Calculated properties

r²SCAN predicts that Si$_{2}$N$_{3}$H in Cmc2$_{1}$ has a formation energy of -1.09 eV per atom.

r²SCAN predicts that CuCd$_{2}$InSe$_{4}$ in I-42m has a formation energy of -0.65 eV per atom.

r²SCAN gives CsCu$_{3}$O$_{2}$ in P-3m1 a formation energy of -0.82 eV per atom.

r²SCAN gives BeZnSn$_{2}$As$_{4}$ in I-4 a formation energy of -0.25 eV per atom.

r²SCAN predicts that CaCu5-type LaNi$_{5}$ has a formation energy of -0.23 eV per atom. In the lab, it shows a formation enthalpy of -159 kJ/mol (298 K, aluminium solution calorimetry).

r²SCAN predicts that RuTaO$_{4}$ in Cmmm has a formation energy of -2.14 eV per atom.

r²SCAN+rVV10 gives orthorhombic GaPRa2S5 in Pnma (no spin) a formation energy of -1.43 eV per atom.

r²SCAN+rVV10 gives BaCa2N2 in P-3m1 a formation energy of -0.82 eV per atom.